| compound | space group | case | observed | theory | remark | result |
|---|---|---|---|---|---|---|
| L12 MnNi3 | - | -0.5% (111) biaxial strain | unstrained MnNi3 (Pm-3m): ordered moment 3.15 μB (for Mn, atomically ordered alloy, approximate value) | GGA-PBEsol | - | density of states at the Fermi level 1.095 states/eV per atom; mean Fermi velocity 2.284 10⁵ m/s; spin polarisation near the Fermi level 5.50 %; largest spin moment on one atom 3.040 μB; energy relative to the unstrained cell 0.859 meV/atom; mean in-plane stress, positive in tension -2.337 GPa |
| W3Ru3AlSi2 | P-62m | at 8 GPa | - | AM05 | - | density of states at the Fermi level 0.774 states/eV per atom |
| orthorhombic AuAgHg2 | Pmm2 | -1.5% (001) biaxial strain | - | r²SCAN | - | density of states at the Fermi level 0.312 states/eV per atom |
| orthorhombic CuZnInSb2 | Pmmm | external pressure of 3 GPa | - | DFT-LDA | doubtful | density of states at the Fermi level 0.423 states/eV per atom |
| cubic RuSi2 | Fm-3m | constrained to the CoSi2 lattice | - | r²SCAN | - | density of states at the Fermi level 0.629 states/eV per atom |
| orthorhombic VRuO4 | Cmmm | - | - | GGA-PBE | - | density of states at the Fermi level 0.637 states/eV per atom |
| trigonal B2NSb | P3m1 | +1% (0001) biaxial strain | - | r²SCAN | - | density of states at the Fermi level 0.202 states/eV per atom |
| orthorhombic ordered TiSi0.5Ge0.5 | Pmmm | external pressure of 10 GPa | - | r²SCAN | doubtful | density of states at the Fermi level 0.463 states/eV per atom |
| Sc2Zn2CP2 | P-6m2 | -3.6% biaxial strain in the (0001) plane, other dimensions held | - | PW91 | - | density of states at the Fermi level 0.186 states/eV per atom |
| trigonal Ag2O | P-3m1 | constrained to the Ag2F lattice | - | GGA-PBE | - | density of states at the Fermi level 1.108 states/eV per atom; mean Fermi velocity 1.930 10⁵ m/s; shear modulus (Hill average) 16.79 GPa; Young's modulus (Hill average) 45.50 GPa; elastic constant C11 93.40 GPa; elastic constant C12 50.34 GPa |
| trigonal Ru3PtRh2 | P3m1 | - | - | GGA-PBE | - | density of states at the Fermi level 1.169 states/eV per atom |
| CsK4 | C2/m | - | - | r²SCAN | doubtful | density of states at the Fermi level 0.712 states/eV per atom |
| Ti2Fe4SnC | P4/mmm | -1.2% biaxial strain in the (100) plane | - | DFT-LDA | - | density of states at the Fermi level 0.169 states/eV per atom; energy relative to the unstrained cell 3.633 meV/atom; mean in-plane stress, positive in tension -4.715 GPa |
| tetragonal SrHfBi2Sb4 | P4/mmm | - | - | r²SCAN+rVV10 | doubtful: the k-mesh, or the interpolation on it, may be too coarse | density of states at the Fermi level 0.690 states/eV per atom |
| hexagonal AlBSb2 | P-6m2 | - | - | r²SCAN+rVV10 | - | density of states at the Fermi level 0.157 states/eV per atom; mean Fermi velocity 3.136 10⁵ m/s |
| CoNi2Si6 | Immm | -0.75% biaxial strain in the (001) plane | - | RPBE | - | density of states at the Fermi level 0.141 states/eV per atom |
| La2TiGaO6 | P4/mmm | at 15 GPa | - | r²SCAN+D3(BJ)-ATM | doubtful | density of states at the Fermi level 0.272 states/eV per atom; spin polarisation near the Fermi level 66.05 % |
| tetragonal In2SbBi | P4mm | external pressure of 6 GPa | - | LAK | - | density of states at the Fermi level 0.326 states/eV per atom |
| orthorhombic CaRuO3 | Cmcm | - | - | GGA-PBEsol | doubtful | density of states at the Fermi level 0.546 states/eV per atom |
| trigonal CdPbSeTe | P3m1 | constrained to the CdHgSeTe lattice | - | GGA-PBE | - | density of states at the Fermi level 0.048 states/eV per atom |
| monoclinic TaWCN | Cm | - | - | GGA-PBEsol | - | density of states at the Fermi level 0.095 states/eV per atom |
| cubic Sb | Fm-3m | - | - | LAK | - | density of states at the Fermi level 0.719 states/eV per atom; mean Fermi velocity 13.42 10⁵ m/s |
| hexagonal CaGa2 | P6/mmm | relaxed from P6/mmm | - | GGA-PBEsol | - | density of states at the Fermi level 0.427 states/eV per atom; mean Fermi velocity 7.212 10⁵ m/s; energy relative to the R-3m structure -160.2 meV/atom |
| monoclinic HfSnS2Se2 | P2/m | +0.5% (100) biaxial strain | - | RPBE | - | density of states at the Fermi level 0.123 states/eV per atom |